Simulation summary

r2SCAN gives the Sr3Mg4In4(100) surface (Immm) (terminated by Sr3Mg4In4 over Sr3Mg4In4) a direction-averaged surface stress (tensile positive) of 0.4 N/m.

r2SCAN+rVV10 predicts that the Ba2GeTe2Se2(001) surface (P21/m) (terminated by Ba over Te) has a direction-averaged surface stress (tensile positive) of 0.2 N/m.

r2SCAN predicts that the Zr2InN(10-14) surface (R-3m) (terminated by Zr over InN) has a direction-averaged surface stress (tensile positive) of 2.5 N/m.

r2SCAN gives the LaPt2B2C(001) surface (I4/mmm) (terminated by half a layer of Pt over B) a direction-averaged surface stress (tensile positive) of -0.2 N/m.

r2SCAN predicts that the CeMgTl(10-10) surface (P-62m) (terminated by Ce over Tl) has a direction-averaged surface stress (tensile positive) of 0.9 N/m.

r2SCAN predicts that the (101) surface of Bi2O2S (I4/mmm) (ending in Bi over O) has a direction-averaged surface stress (tensile positive) of 0.9 N/m.

r2SCAN predicts that the Pd5TlAs(100) surface (P4/mmm) (terminated by half a layer of Pd2Tl over Pd3As) has a direction-averaged surface stress (tensile positive) of 1.1 N/m.

r2SCAN+rVV10 gives the PrTeCl(111) surface (P4/nmm) (terminated by Pr over Te) (remark: 4f levels left out) a direction-averaged surface stress (tensile positive) of 0.6 N/m.